{"compound": "orthorhombic BaCl2", "space_group": "Pnma", "system": "(001) surface, 14.0 Å film", "method": "PET-MAD-S 1.6 (machine-learned potential)", "surface energy [J/m²]": 0.32}